Simulation summary

Compound; Space group; Case; Theory; Remark; Result
Mn3Sb; -; (111) film, about 9 Å thick; PBEsol; -; "lattice constant a 5.313 Å; nearest-neighbor distance averaged over all atoms 2.564 Å; height difference Δz between the highest and lowest atoms 7.037 Å"
CoIn; P6/mmm; -; PET-OMat-S (machine-learned potential); -; volume per atom 17.6 A^3/atom
ScPd2Sn; P63/mmc; (10-10) surface, 11.6 Å film; PBEsol; -; vacuum work function 3.90 eV
Hg3ZnTe4; R3m; -; r²SCAN+rVV10; -; calculated energy gap between occupied and unoccupied states 0.000 eV
Ca2NF; Fd-3m; -; LDA; doubtful: it includes the strain energy of another functional's geometry; enthalpy of formation -2.35 eV/atom
SrAu2Sn2; P21/m; -; PBEsol; -; bulk modulus B 71 GPa
(110) La3GaO surface; P4/mmm; 10.7 Å thick; r2SCAN; -; calculated band gap 0.00 eV
K3TiNb2O9; P-3m1; -; HSE06; -; DOS near E_F (about ±0.4 eV) 0.325 states/eV per atom
Ru4Co5; I4/mmm; -; MACE-MPA-0 (machine-learned potential); -; volume per atom 12.3 A^3/atom
YPd3Se4; Pm-3n; -; r2SCAN; -; lattice constant a 6.991 Å
IrCo6Pt; P-6m2; neutral Pt-on-Co antisite defect (site 1 of 2), calculated in a cell of 24 atoms; HSE06; doubtful: the cells may be in different spin or electronic states, so their differences needn't come from the stated change; total spin magnetic moment of the cell 39.3 μ_B
NbNi2Al5; I4/mmm; -; HSE06; -; DOS near E_F (about ±0.2 eV) 0.190 states/eV per atom